First-principles data

Si36N22C28H54 model of a-SiCN:H at 39 at% H, reaction Si-C + HF → Si-F + H-C of one molecule with one Si-C bond, at one 1.89 Å bond picked as typical, with the attacked Si bonded to 3 N and 1 C, and the leaving C to 2 H and 2 Si at angles of 107°, 110° and 115° to the bond, in the product / r²SCAN+rVV10 (remark: the glass is a bond-switching model) / distance between the attacked Si and the leaving C 3.46 angstrom / distance from the molecule-derived F to the attacked Si site 1.61 angstrom / distance d(F–H) between the molecule's F and the H being transferred 2.11 angstrom / C···H distance (leaving atom to transferred atom) 1.09 angstrom
Si32C16O48H32 model of organosilicate glass (SiCOH) in which one bridge in four is CH2, reaction Si-C + NH3 → Si-NH2 + H-C of one molecule with one Si-C bond, at one 1.86 Å bond picked for a low transition state, with the attacked Si bonded to 2 O and 2 C, and the leaving C to 2 H and 2 Si at angles of 105°, 106° and 126° to the bond, in the product / r²SCAN+rVV10 (remark: the glass is a bond-switching model) / distance between the attacked Si and the leaving C 3.47 angstrom / distance from the molecule-derived N to the attacked Si site 1.71 angstrom / distance d(N–H) between the molecule's N and the H being transferred 2.56 angstrom / C···H distance (leaving atom to transferred atom) 1.09 angstrom
Si27C18O45H54 model of organosilicate glass (SiCOH) with a methyl-to-silicon ratio of 2:3, reaction Si-CH3 + NH3 → Si-NH2 + CH4 of one molecule with one Si-CH3 bond, at one 1.84 Å bond picked as typical, with the attacked Si bonded to 3 O and 1 C, and the leaving C to 3 H and 1 Si at angles of 109°, 111° and 113° to the bond, with the molecule beside it, before it reacts / r²SCAN+rVV10 (remark: the glass is a bond-switching model) / distance between the attacked Si and the leaving C 1.83 angstrom / distance from the molecule-derived N to the attacked Si site 3.63 angstrom / distance d(N–H) between the molecule's N and the H being transferred 1.02 angstrom / C···H distance (leaving atom to transferred atom) 3.25 angstrom
Si46N32C26H28 model of a-SiCN:H at 21 at% H, reaction Si-C + NH3 → Si-NH2 + H-C of one molecule with one Si-C bond, at one 1.91 Å bond picked for a low product, with the attacked Si bonded to 2 N and 2 C, and the leaving C to 1 H and 3 Si at angles of 84°, 114° and 122° to the bond, in the product / r²SCAN+rVV10 (remark: the glass is a bond-switching model) / distance between the attacked Si and the leaving C 3.22 angstrom / distance from the molecule-derived N to the attacked Si site 1.78 angstrom / distance d(N–H) between the molecule's N and the H being transferred 2.37 angstrom / C···H distance (leaving atom to transferred atom) 1.09 angstrom